DFT results

[r2SCAN meta-GGA] zinc-blende InP [F-43m], Cd on In's site next to O on P's site, charge 0, C3v symmetry (remark: the structure may be metastable in r2SCAN): average distance between the defect O and its 3 neighbouring In atoms in a supercell of 64 lattice sites sampled at a single k-point = 2.213 angstrom, total spin magnetic moment = 0 Bohr magnetons